First-principles data

orthorhombic Co-Pd-Ni compound Co2PdNi in Pmmm by EAM (force field) → average volume per atom 12 Å^3/atom
orthorhombic lithium aluminum tantalum oxide (Li4AlTaO6) in Amm2, (0 1 0) facet, 5.2 Å thin film by LDA → electron affinity 2.4 eV